First-principles data

compound; symmetry; functional; mean atomic volume [Å³ per atom]
Ta5Pt2; I4/mmm; SevenNet-0 (machine-learned potential); 17